DFT results

hybrid DFT (HSE06) run on GeAsSe, neutral arsenic-on-germanium antisite defect (As_Ge) (site 1 of 2) in a sheet, 24-site supercell (remark: doubtful) finished: net magnetic moment of the simulation cell (spin only) = 1 μ_B
DFT (PBE) run on CoTe2, (010) film, about 9 Å thick, with S for the outermost Te finished: workfunction = 5.00 eV
DFT (PBEsol) run on 1T-TiSe2 (P-3m1), nanosheet, 1-layer slab finished: workfunction = 5.42 eV
RPBE run on Zr4CoAu (I422), (100) surface, 13.3 Å film finished: workfunction = 3.02 eV
DFT (r2SCAN) run on WN (P63mc), (10-10) facet, 10.1 Å thick film (remark: doubtful: it includes the strain energy of another functional's geometry) finished: E_surf = 1.21 J/m²
PBE+D3(BJ) run on portlandite CaH2O2, nitrogen on the oxygen site (N_O), substituted fraction x = 1/12 finished: net magnetic moment of the simulation cell (spin only) = 1 μ_B, largest on-site spin moment = 0.563 μ_B
DFT (PBE) run on Hf4Zr2C3N3 (Cm), boron on the carbon site (B_C) (site 2 of 3), with 8.33% boron finished: density of states within about 0.4 eV of the Fermi energy = 0.214 states/eV per atom
DFT-LDA run on Ti2Nb2CN3 (I4/mmm) finished: lattice parameter along the a axis = 4.306 Å, c = 8.566 Å